Task: estimate the LAK on r²SCAN geometries result for a Ga atom (bonded to 4 O; 2.51 Å from the defect) at interstitial H (charge +1; as a hydroxyl; nearest metals Ga at 2.5 Å, Ga at 2.5 Å, Zn at 2.6 Å, In at 2.9 Å and In at 3.2 Å) in amorphous InGaZnO$_4$ with a low mass density of 4.75 g cm⁻³ (remark: such values missed their lab check; a learned potential made the glass; the structure isn't a minimum in HSE06).
Answer: C_Q(⁷¹Ga) 16.3 MHz